Simulation summary

* Ti3Co20B6 in Fm-3m, neutral Co interstitial, 29-atom cell, from the pure elements: GGA-PBE defect formation enthalpy ΔHf 2.26 eV
* 15R-zinc(II) sulfide, neutral zinc vacancy (V_Zn) (site 5 of 5), in the sulfur-rich limit, using a cell of 40 atoms: GGA-PBEsol defect formation enthalpy ΔHf 2.38 eV
* MoReS3Se in P3m1, neutral sulfur-on-selenium antisite defect (S_Se), 24 atoms per supercell, pure elements as reference: PBE+D3(BJ) (remark: doubtful: the reference from which the result counts may be unsound) defect formation enthalpy ΔHf -1.22 eV
* ordered W0.5Mo0.5Se2 in P-6m2, neutral molybdenum-on-tungsten antisite defect (Mo_W), 24-atom supercell at +0.75% equibiaxial strain parallel to (0001), pure elements as reservoirs: LDA (remark: doubtful: it includes the strain energy of another functional's geometry) defect formation enthalpy ΔHf -0.40 eV
* ordered Hf0.25Zr0.75O2 in I-42m, neutral zirconium vacancy (V_Zr) (site 1 of 2), 24 atoms per supercell, pure elements as reference: GGA-PBE (remark: doubtful: it includes the strain energy of another functional's geometry) defect formation enthalpy ΔHf 16.35 eV
* ordered BaHf0.5Zr0.5O3 in P4/mmm, neutral oxygen vacancy (V_O) (next to 1 Hf and 1 Zr), 30 atoms per supercell, pure elements as reference: SevenNet-0 (machine-learned potential) defect formation enthalpy ΔHf 6.77 eV
* ordered Ba0.5Sr0.5Al4 in C2/m, neutral aluminum vacancy (V_Al) (site 2 of 3), 30 atoms per supercell, pure elements as reference: PET-OMat-S (machine-learned potential) defect formation enthalpy ΔHf 1.09 eV
* GeBiSbTe4 in R3m, neutral antimony vacancy (V_Sb), 28 atoms per supercell, pure elements as reference: rev-vdW-DF2 defect formation enthalpy ΔHf 1.67 eV
* rhombohedral germanium monoselenide in R3m, neutral germanium vacancy (V_Ge), in the germanium-rich limit, using a cell of 32 atoms: PET-OMat-S (machine-learned potential) (remark: doubtful: it includes the strain energy of another functional's geometry) defect formation enthalpy ΔHf 0.29 eV
* TaTi3Si4 in Pmmm, neutral titanium-on-silicon antisite defect (Ti_Si) (site 2 of 2), 32 atoms per supercell, pure elements as reference: GGA-PBE defect formation enthalpy ΔHf 0.47 eV
* ordered Sn0.5Si0.5O2 in Cmmm, neutral tin vacancy (V_Sn), 24 atoms per supercell, pure elements as reference: LDA (remark: doubtful: it includes the strain energy of another functional's geometry) defect formation enthalpy ΔHf 9.84 eV
* ordered AlSe0.75S0.25 in P3m1, neutral selenium vacancy (V_Se) (site 3 of 3), 32 atoms per supercell, pure elements as reference: PBE+D3(BJ) defect formation enthalpy ΔHf 3.24 eV
* Hf2Zr2SnS10 in P-3m1, neutral Zr-on-Hf antisite, 45-atom cell, from the pure elements: LDA (remark: doubtful: it includes the strain energy of another functional's geometry) defect formation enthalpy ΔHf -0.01 eV
* rutile TiO2 in P42/mnm, neutral H interstitial, 24-atom cell, O-rich: LDA (remark: doubtful: it includes the strain energy of another functional's geometry) defect formation enthalpy ΔHf -0.28 eV
* WO3 in Pm-3m, neutral O vacancy, 32-atom cell, W-rich: r²SCAN (remark: doubtful: it includes the strain energy of another functional's geometry) defect formation enthalpy ΔHf 0.64 eV
* ordered Ga0.4Al0.6As0.8Sb0.2 in Cm, neutral arsenic vacancy (V_As) (site 2 of 4), 30 atoms per supercell, pure elements as reference: GGA-PBE (remark: doubtful) defect formation enthalpy ΔHf 3.75 eV